* SrCuInSe3 (space group No. 11), (010)-oriented surface, film thickness 8.1 Å: PET-MAD-S 1.6+D3(BJ) (machine-learned potential) surface energy σ 0.64 J/m²